{"formula": "ScTiCo2", "sg": "Fm-3m", "xc": "MACE-MPA-0 (machine-learned potential)", "formation enthalpy [eV per atom]": -0.35}